Simulation summary

crystal & symmetry & system & theory & distance of the oxygen atom from its nominal lattice position [Å] \\
\hline
cubic Ni-Al compound NiAl & Pm-3m, No. 221 & H-O pair, with H interstitial and O substituting off-center for Ni,, CsCl-type, 108 sites, 4.10 Å separation, no host atom shared as a neighbour, H surrounded by 2 Ni, O by 4 Al and 1 Ni & r²SCAN & 1.17 \\